{"formula": "beta-Si₃N₄", "case": "Bi incorporated on the Si sublattice, charge -2, spin 1/2, about Cs symmetry, nucleus: N with 3 Si at 1.74 to 1.75 Å, 3.3 Å from the atom with the most spin, mean of 2 alike", "xc": "r²SCAN on HSE06 geometries", "¹⁴N NQCC [MHz]": -2.36, "integrated spin magnetization in the atom's Voronoi volume [electrons]": 0.025}
{"formula": "wurtzite AlN", "sg": "P63mc", "case": "Tc on Al's site, charge -2, spin 2, about Cs symmetry, nucleus: N with 3 Al at 1.81 to 1.82 Å and 1 Tc at 2.28 Å, 2.28 Å from the atom with the most spin, mean of 2 alike", "xc": "r²SCAN on HSE06 geometries", "¹⁴N NQCC [MHz]": -0.52, "integrated spin magnetization in the atom's Voronoi volume [electrons]": 0.115}
{"formula": "h-BN", "case": "B-on-N antisite, at the measured lattice, charge -1, spin 1/2, about C3v symmetry, nucleus: N with 3 B at 1.42 to 1.46 Å, 2.61 Å from the atom with the most spin, mean of 6 alike", "xc": "r²SCAN on HSE06 geometries", "¹⁴N NQCC [MHz]": -0.76, "integrated spin magnetization in the atom's Voronoi volume [electrons]": 0.013}
{"formula": "gallium nitride GaN", "case": "As–Fe defect pair (As(N)–Fe(Ga)), charge -1, spin 2, about C1 symmetry, nucleus: N with 4 Ga at 1.95 to 1.98 Å, 2.69 Å from the atom with the most spin", "xc": "r²SCAN on HSE06 geometries", "¹⁴N NQCC [MHz]": -0.17, "integrated spin magnetization in the atom's Voronoi volume [electrons]": 0.035}